Simulation summary

crystal	space group	functional	E_f [eV/atom]
SrPtZn2	Pnma	r²SCAN	-0.63
monoclinic MnCsS2	C2/c	r²SCAN+rVV10	-1.19
trigonal Tl2RbCsTe2	P-3m1	r²SCAN+rVV10	-0.80
Sc5AgIn6	Immm	r²SCAN	-0.46
K4LaY3Te8	R-3m	r²SCAN+rVV10	-1.68
rhombohedral ZrEuP2	R-3m	r²SCAN	-1.56
monoclinic ZnCd2PbF8	P2/m	r²SCAN	-2.47
monoclinic AlPt4Si3	Pm	r²SCAN	-0.81